Calculated properties

Compound  Symmetry  System  Functional  Remark  Result
Al₄Sb₃As  P4̄3m, No. 215  As-site F (FAs), chemically ordered alloy  HSE06  -  most positive stable charge 2 e
aqueous cleavage of the Si-O bond of Si(C₂H₅)(OH)₂-OSiH₃ (a cluster model of a low-k film or a silane's monolayer) by H₃PO₄  -  associative attack at 1 molar etchant, with 3 more water molecules included explicitly  PBE0-D3(BJ)/SMD//B3LYP-D4  this method missed its lab check  Gibbs free energy change from the separated reactants to the product complex at 25 °C 18.5 kJ/mol
non-crystalline In-Zn oxide of metal composition In:Zn = 1:2  -  O atom (neighbours Zn at 1.97 Å (which has 4 O), Zn at 1.97 Å (5 O), In at 2.16 Å (5 O), In at 2.21 Å (5 O); 3.61 Å from the defect) at an O vacancy (charge +2; the missing O was bonded to 2 In and 2 Zn; nearest metals Zn at 2.1 Å, Zn at 2.3 Å, In at 2.4 Å, In at 2.4 Å and Zn at 2.8 Å)  r2SCAN with half a core hole  such values missed their lab check; a learned potential made the glass; includes a lasting rearrangement of the glass  oxygen K-edge absorption threshold shift ΔE relative to the same atom in the absence of the defect -0.05 eV; defect-induced shift of the same atom's O K-edge absorption centroid 0.15 eV
bilayer of GaSe-type Ga2SSe (Se-Ga-Ga-S from the bottom) on ZrS2 in AbC BaaB stacking  -  stacking written from the bottom layer up, anion sites capitalized, lattice mismatch fully accommodated by strain  HSE06-D3(BJ) on r2SCAN+rVV10 geometries  not checked against measurements; sensitive to the layer spacing, which this method didn't relax  energy relative to AbC AccA stacking 19.35 meV per unit cell
dried amorphous SiO2, with strained, exposed Si and 1.4 free OH per nm²  -  O atom (bonded to O, and to Si of the surface) of intact adsorbed O3, coverage 0.69 per nm²  r2SCAN ΔSCF on r2SCAN+rVV10 geometries  its lab check passed, but had no case like this; one small patch, and a learned potential made the glass; the surface is metastable, as it has a lower form  ΔBE_initial(O 1s) vs. substrate peak 2.08 eV
B₂H₆ on the hydroxylated (001) facet of monoclinic-phase HfO₂ bearing 7.6 bridging OH nm⁻²  -  coverage 0.95 per nm², reacted: 1 of its B on 1 O, 1 of its H on 1 Hf, rearranged, and in the adsorbate 1 B-H bond opened  rev-vdW-DF2//r2SCAN+rVV10  not checked against measurements; other products may be lower  adsorption energy with surface reaction, referenced to the gas-phase molecule (exothermic negative) -0.93 eV
Lu2Ni2In  Cmmm  (001) top surface, current in that plane and perpendicular to [100], single crystal with fully diffuse surfaces, with the a axis shorter than b  r2SCAN + a Boltzmann size-effect model  not checked against measurements; its bulk resistivity comes from a calculation that missed its lab check  thin-film resistivity at 295 K and 5 nm thickness 48.8 μΩ·cm; thin-film resistivity at 295 K and 10 nm thickness 42.5 μΩ·cm; thin-film resistivity at 295 K and 20 nm thickness 38.7 μΩ·cm
CF₂C(O)CC(CF₃)O* on Rh(100)  -  -  optB88-vdW//rev-vdW-DF2  the same calculation in rev-vdW-DF2 missed its lab check  E_form using H₂O, CH₄, HF and H₂ gases as references 8.05 eV
P₁/h-BN monolayer (single adatom)  -  -  r2SCAN+rVV10  this method missed its lab check on barriers; functionals disagree on its spin  surface migration energy by the hopping mechanism, easiest direction 0.004 eV
Si(001)-2×1 with adsorbed H on all spectator sites  -  band of the bend of SiH bonded to three Si (2 modes per cell) at the reacting site after the step Ge2H6(g) → Ge2H5* + H* (at the two atoms of one dimer (bare Si and bare Si)), lateral cell size 2.4 nm²  r2SCAN+rVV10  the product may have lower forms  intensity-weighted average harmonic wavenumber 621 1/cm; ω_harm (D in place of H) 462 1/cm
monoclinic ZrO₂  P2₁/c, No. 14  F–Mg complex (FO–MgZr), charge 0, spin 1/2, on the O site with 3 Zr at a mean 2.09 Å, about C1 symmetry, nucleus: Mg with 1 F at 2.06 Å and 6 O at 2.14 to 2.45 Å, part of the defect, 2.18 Å from the atom with the most spin  DD-PBE0 on HSE06 geometries  this charge is never the stable one  e²qQ/h for ²⁵Mg -4.33 MHz; ∫(ρ↑ − ρ↓) dV over the atom's Voronoi cell -0.003 electrons
4H-SiC  P63mc  Be on Si's site next to P on C's site, 4H polytype, charge -1, on the Si site with 4 C at 1.89 to 1.90 Å and the C site with 4 Si at 1.89 Å, atom: Si with 3 C at 1.86 to 1.87 Å and 1 P at 2.14 Å, 2.1 Å from the defect  PBEsol ΔSCF on r2SCAN geometries  such values missed their lab check; the frozen core may make Si's shifts 10 to 20% too large  Si 2p XPS chemical shift vs. the equivalent site in the defect-free crystal -0.52 eV; Si 2p core-level binding energy shift relative to the average over Si sites in the perfect crystal -0.50 eV